Computed values

[r2SCAN meta-GGA] Pd6NiAg (P4/mmm), neutral Ag vacancy, 32-atom cell: mean outward shift of the defect site's first shell of neighbours = -0.052 Å, largest shift of a host atom = 0.074 Å
[r2SCAN meta-GGA] V2Zr2HfN5 (No. 166), neutral nitrogen vacancy (next to 3 Hf and 3 V), simulation box of 40 atoms (remark: doubtful): mean outward shift of the defect site's first shell of neighbours = 0.020 Å, largest shift of a host atom = 0.038 Å
[r2SCAN meta-GGA] Au2ScMg (No. 194), neutral magnesium vacancy, simulation box of 32 atoms: mean outward shift of the defect site's first shell of neighbours = -0.051 Å, largest shift of a host atom = 0.060 Å
[r2SCAN meta-GGA] Zr8CO3 (No. 12), neutral zirconium vacancy (site 2 of 3), simulation box of 36 atoms: mean outward shift of the defect site's first shell of neighbours = 0.136 Å, largest shift of a host atom = 0.153 Å
[r2SCAN meta-GGA] SnGa2ZnN4 (No. 25), neutral gallium vacancy, simulation box of 32 atoms: mean outward shift of the defect site's first shell of neighbours = 0.265 Å, largest shift of a host atom = 0.347 Å
[r2SCAN meta-GGA] La6RhSn2 (P31m), neutral La vacancy (12-fold site), 27-atom cell: mean outward shift of the defect site's first shell of neighbours = -0.036 Å, largest shift of a host atom = 0.532 Å
[r2SCAN meta-GGA] Tl2ScYTe4 (No. 10), neutral tellurium vacancy (next to 1 Sc, 3 Tl and 2 Y), simulation box of 32 atoms: mean outward shift of the defect site's first shell of neighbours = -0.199 Å, largest shift of a host atom = 0.562 Å
[r2SCAN meta-GGA] CaLiCl3 (No. 161), neutral lithium antisite on the calcium site, simulation box of 40 atoms: mean outward shift of the defect site's first shell of neighbours = -0.091 Å, largest shift of a host atom = 0.258 Å
[r2SCAN meta-GGA] Zn5CdS5Se (No. 8), neutral zinc vacancy (site 1 of 5), simulation box of 36 atoms: mean outward shift of the defect site's first shell of neighbours = -0.052 Å, largest shift of a host atom = 0.312 Å
[r²SCAN+D3(BJ)] BSF (P21/m), neutral B vacancy, 24-atom cell: mean outward shift of the defect site's first shell of neighbours = -0.979 Å, largest shift of a host atom = 1.773 Å
[r2SCAN meta-GGA] BiFe2NaO6 (No. 146), neutral bismuth vacancy, simulation box of 40 atoms: mean outward shift of the defect site's first shell of neighbours = 0.132 Å, largest shift of a host atom = 0.195 Å
[HSE06 hybrid DFT] Cd4Sn5GeO16 (P-1), neutral O vacancy (site 8 of 8), 26-atom cell: mean outward shift of the defect site's first shell of neighbours = -0.127 Å, largest shift of a host atom = 0.737 Å